Relaxed structures from a DFT study of the aqueous cleavage of the Si-O bond of SiF-O at a corner of the prism Si6O9, on the edge between its two triangles, whose other corners bear H (a cluster model of SiO2) by water; 3 further explicit waters

They can include metastable forms and fragments. Learned potentials proposed many of the starting structures.

The reactants' complex (1 F, 13 H, 13 O and 6 Si atoms, singlet), relaxed in B3LYP-D4 in a continuum of water:
33
pbc="F F F"
F 0.126 2.892 1.32
Si 0.68 1.472 0.885
O 2.304 1.495 0.885
Si 3.378 0.709 -0.095
O 3.752 -0.716 0.611
Si 2.993 -2.059 1.15
O 2.133 -2.709 -0.093
Si 0.584 -2.492 -0.591
O 0.541 -1.297 -1.702
Si 0.95 0.279 -1.829
O 2.556 0.416 -1.485
O 0.199 1.116 -0.621
O -0.24 -1.969 0.745
Si 0.274 -1.247 2.137
O 1.867 -1.614 2.265
O 0.127 0.374 1.938
O -2.886 -0.925 -0.032
O -2.59 2.839 -1.03
O -3.092 1.462 1.297
O -2.293 0.434 -2.351
H 4.582 1.499 -0.317
H 3.961 -3 1.698
H 0.005 -3.712 -1.136
H 0.645 0.801 -3.151
H -0.497 -1.675 3.296
H -3.001 0.554 0.91
H -2.069 -1.371 0.25
H -1.755 3.328 -0.987
H -2.384 1.341 -1.967
H -2.499 1.475 2.062
H -2.704 2.444 -0.131
H -2.663 -0.518 -0.905
H -2.986 0.374 -3.025

The products' complex (1 F, 13 H, 13 O and 6 Si atoms, singlet), relaxed in B3LYP-D4 in a continuum of water:
33
pbc="F F F"
F 3.857 1.177 -0.084
Si 2.278 0.999 0.064
O 1.674 0.543 -1.389
Si 0.741 1.313 -2.519
O -0.704 0.563 -2.584
Si -2.076 0.37 -1.72
O -2.528 1.822 -1.099
Si -2.229 2.523 0.36
O -0.865 3.413 0.249
Si 0.614 3.465 -0.43
O 0.536 2.839 -1.949
O 1.62 2.454 0.396
O -1.985 1.278 1.401
Si -1.812 -0.347 1.218
O -1.743 -0.589 -0.421
O -0.413 -0.787 1.91
O 1.592 -3.951 0.721
O 0.594 -2.295 -1.221
O 0.106 -3.135 2.816
O 2.059 -0.094 1.211
H 1.371 1.301 -3.834
H -3.113 -0.2 -2.571
H -3.335 3.374 0.783
H 1.115 4.834 -0.434
H -2.951 -1.074 1.783
H 0.658 -3.509 2.076
H 1.278 -3.339 0.008
H 1.173 -1.527 -1.363
H -0.237 -1.901 -0.902
H -0.663 -3.722 2.89
H -0.273 -1.726 2.287
H 2.525 -3.726 0.855
H 1.136 -0.346 1.491

An intermediate (1 F, 13 H, 13 O and 6 Si atoms, singlet), relaxed in B3LYP-D4 in a continuum of water:
33
pbc="F F F"
F 0.643 3.117 -0.772
Si 0.063 1.611 -0.575
O 0.123 1.315 -2.264
Si -0.735 0.546 -3.392
O -0.065 -0.926 -3.703
Si 0.418 -2.212 -2.824
O -0.866 -2.784 -1.963
Si -1.424 -2.409 -0.466
O -2.547 -1.232 -0.586
Si -2.647 0.302 -1.163
O -2.238 0.287 -2.754
O -1.54 1.218 -0.391
O -0.129 -1.802 0.361
Si 1.31 -1.162 -0.162
O 1.507 -1.721 -1.695
O 1.168 0.449 -0.148
O -0.038 2.129 1.26
O -0.63 -0.086 2.672
O 2.316 2.522 2.316
O 2.018 0.126 3.581
H -0.83 1.277 -4.653
H 0.974 -3.24 -3.697
H -1.99 -3.573 0.207
H -4.002 0.803 -0.961
H 2.415 -1.587 0.691
H -0.377 1.383 1.826
H 0.856 2.379 1.663
H 2.387 3.231 2.974
H -1.39 -0.186 3.266
H -0.685 -0.823 2.036
H 1.085 -0.037 3.317
H 2.324 1.675 2.834
H 2.525 -0.59 3.167

An intermediate (1 F, 13 H, 13 O and 6 Si atoms, singlet), relaxed in B3LYP-D4 in a continuum of water:
33
pbc="F F F"
F -1.827 -0.209 -2.931
Si -0.932 0.436 -1.62
O -2.354 0.946 -0.909
Si -2.963 1.372 0.53
O -3.418 0.026 1.354
Si -2.746 -1.364 1.88
O -1.508 -1.009 2.906
Si 0.098 -0.794 2.632
O 0.375 0.781 2.31
Si -0.134 1.844 1.157
O -1.745 2.098 1.366
O 0.086 1.163 -0.299
O 0.446 -1.687 1.286
Si -0.515 -2.148 0.011
O -2.049 -2.14 0.611
O -0.4 -1.095 -1.201
O 3.111 -1.666 0.321
O 2.627 0.948 -3.109
O -0.058 1.377 -2.703
O 2.634 0.681 -0.586
H -4.115 2.26 0.403
H -3.758 -2.19 2.531
H 0.902 -1.225 3.77
H 0.613 3.089 1.337
H -0.124 -3.485 -0.428
H 3.833 -1.694 0.969
H 2.292 -1.835 0.83
H 3.079 1.749 -3.419
H 2.778 0.75 -1.605
H 1.665 1.177 -3.079
H -0.396 1.278 -3.607
H 1.636 0.829 -0.459
H 2.867 -0.261 -0.249

An intermediate (1 F, 13 H, 13 O and 6 Si atoms, singlet), relaxed in B3LYP-D4 in a continuum of water:
33
pbc="F F F"
F 2.577 -0.25 -2.159
Si 1.396 -0.663 -1.031
O 2.39 -0.502 0.283
Si 3.087 0.866 0.851
O 2.655 1.035 2.423
Si 1.224 0.974 3.21
O 0.289 2.236 2.722
Si -0.842 2.361 1.534
O -0.12 2.893 0.166
Si 1.014 2.27 -0.838
O 2.423 2.104 -0.01
O 0.528 0.748 -1.233
O -1.375 0.828 1.271
Si -0.729 -0.644 1.591
O 0.429 -0.38 2.719
O -0.048 -1.276 0.219
O -3.414 -1.84 -1.443
O -1.374 -3.261 -0.508
O -2.221 0.565 -1.965
O 1.034 -2.083 -1.768
H 4.542 0.872 0.746
H 1.442 0.99 4.651
H -1.924 3.262 1.911
H 1.174 3.144 -1.994
H -1.743 -1.583 2.059
H -2.993 -0.973 -1.672
H -3.833 -2.146 -2.262
H -2.174 -2.823 -0.922
H -0.559 -2.145 -0.131
H -2.228 0.79 -2.908
H -1.276 0.586 -1.711
H 1.557 -2.255 -2.566
H -0.909 -3.702 -1.236
